DFT results

Task: estimate the LDA (VWN) result for Sn2FeBa3O9 (P-3m1, No. 164).
Answer: net spin moment 0.27 μB per atom

Task: estimate the HSE06 result for CrTaF6 (P4/mmm) (P4/mmm order with 67% unlike pairs).
Answer: net spin moment 0.50 μB per atom

Q: What does MS-B86bl give for Ir2Pd3PtFe2 (Pmmm, No. 47) (lattice parameters set to Fe2PtPd3Ni2 values)?
A: The net spin moment is 1.02 μB per atom.

Q: What does PBEsol+SOC give for HfTiVSe6 (P3m1)?
A: The net spin moment is 0.12 μB per atom.

Task: estimate the PBEsol+U result for Al4CuZnO8 (F-43m, No. 216) (2 GPa).
Answer: net spin moment 0.07 μB per atom

Q: What does PBEsol give for Au3Cu5Co2Fe2 (Cm, No. 8) (-0.5% isotropic strain within the (001) plane)?
A: The net spin moment is 0.74 μB per atom.

Q: What does r2SCAN give for Pt2VZrSe8 (P2/m, No. 10)?
A: The net spin moment is 0.09 μB per atom.

Task: estimate the LDA result for FeTlF6 (R-3, No. 148).
Answer: net spin moment 0.62 μB per atom